Computed values

Calculations on the (010) face of MnGa₂O₄ in C2/m, monoclinic (film thickness 6.0 Å) with r²SCAN+rVV10 (remark: not the ground state) yield an electron affinity (EA) of 3.7 eV. With DFT-r2SCAN, we obtain for NiAg₂Zn₅ in I4/mmm, tetragonal an a of 4.021 Å, a cell length c of 13.93 Å, a density of 8.867 g/cm^3, a mean nearest-neighbour distance of 2.594 Å and a shortest interatomic distance of 2.552 Å. With GAM, we obtain for Pt3NiAl4 in P4/mmm a density of states within about 0.4 eV of the Fermi energy of 0.402 states/eV per atom. With DFT-HSE06, we obtain for the (100) surface of NiAuSn2 in Pmmn (3.8 Å film) a density of states within about 0.2 eV of the Fermi energy of 0.520 states/eV per atom. With r²SCAN+SOC, we obtain for the (100) face of K₂LaReN₄ in I-4, tetragonal (film thickness 12.1 Å) a valence band maximum below the vacuum level of 4.1 eV. With rVV10, we obtain for substitutional Ge on the Ga site (site 3 of 3) in ordered In₀.₂₅Ga₀.₇₅Te in P6₃mc, hexagonal (on 1 of 18 sublattice sites) a density of states within about 0.4 eV of the Fermi energy of 0.092 states/eV per atom. With DFT-HSE06, we obtain for the (110) surface of Zr2FeIn in P4/mmm (6.7 Å film) (remark: doubtful) a largest atomic spin magnetic moment of 2.450 Bohr magnetons. With DFT-r2SCAN, we obtain for Sc₂AuAg₃ in P4mm, tetragonal a density of states within about 0.4 eV of the Fermi energy of 0.375 states/eV per atom. Calculations on the (010) face of monoclinic Cu₂SiS₃ (film thickness 5.5 Å) with DFT-r2SCAN (remark: doubtful: it includes the strain energy of another functional's geometry) yield a surface energy σ of 0.4 J/m^2. With PBEsol+SOC, we obtain for a (001) film of Fe4Zn3 (about 10 Å thick ({100} on the underlying cubic axes), with Hg for the outermost Zn) a density of states within about 0.2 eV of the Fermi energy of 0.895 states/eV per atom, a largest atomic spin magnetic moment of 2.350 Bohr magnetons and a highest atom-resolved orbital moment m_L in absolute value of 0.056 Bohr magnetons. With PET-OMat-S (machine-learned potential), we obtain for neutral B at an interstitial site in Co₆NiSi₇ in C2/m, monoclinic (28-atom supercell, referenced to the pure elements) (remark: doubtful: the cells may differ in a second way, such as a distortion that only some of them made, so their differences needn't come from the stated change) a formation energy of 1.3 eV. Calculations on the (010) surface of B4PAs2Sb in Cm (3.4 Å film) with EV93 yield an electron affinity (EA) of 3.8 eV.